When quicklime (CaO) is calculated with HSE06, the formation energy per atom is -3.00 eV per atom. Measurements on it find a formation enthalpy of -635.09 kJ/mol (lime, 298 K, calorimetry).
When CeCu4Ga4Al4 [I4/mmm, No. 139] is calculated with r2SCAN, the formation energy per atom is -0.30 eV per atom.